Calculated properties

Within rev-vdW-DF2, single H atom on CoAl(110) (Al/Co termination) with 3.3 preadsorbed CH$_{2}$CHCH$_{2}$ per nm² (surface cell area 0.91 nm²) is found to have a shortest interfacial H–Co bond, adsorbate H to surface Co of 1.70 angstrom and a shortest interfacial H–Al bond, adsorbate H to surface Al of 2.02 angstrom.